Computed values

Selenium incorporated on the tellurium sublattice (Se_Te) in VSiTe in P4/nmm (on 1 of 8 sublattice sites) was studied in LDA, where its D(E) averaged from about 0.4 eV below to about 0.4 eV above EF equals 0.623 states/eV per atom. Within GGA-PBEsol, platinum incorporated on the cobalt sublattice (Pt_Co) (next to 4 Co, 4 Ru and 4 Ta) in Ta-Ru-Co compound Ta2Ru3Co3 in P4mm (on 1 of 12 sublattice sites) is found to have a D(E) averaged from about 0.4 eV below to about 0.4 eV above EF of 1.059 states/eV per atom. Within r²SCAN, arsenic incorporated on the phosphorus sublattice (As_P) in magnesium indium phosphide MgIn2P2 in P63/mmc (on 1 of 16 sublattice sites) is found to have a D(E) averaged from about 0.4 eV below to about 0.4 eV above EF of 0.046 states/eV per atom. Within HSE03, a neutral nitrogen monovacancy (V_N) in Ti5Al2CN2 in R-3m (calculated in a cell of 40 atoms) is found to have a D(E) averaged from about 0.4 eV below to about 0.4 eV above EF of 0.374 states/eV per atom.